DFT results

| compound | symmetry | case | method | result |
|---|---|---|---|---|
| (100) Pd8Cu3 surface | C2/m | 8.3 Å slab | PET-OMat-S (machine-learned potential) | surface energy 1.63 J m⁻² |
| MgBe2P2 | P-3m1 | neutral Be vacancy, vs. pure elements, 45 atoms/cell | DFT (LDA) | formation energy E_f 1.85 eV |
| Ti8Al | I4/mmm | - | DFT-r2SCAN | electronic density of states near the Fermi level (within about 0.4 eV) 1.224 states/eV per atom |
| Ni2AuIn | P6mm | - | HSEsol | electronic density of states near the Fermi level (within about 0.4 eV) 0.442 states/eV per atom |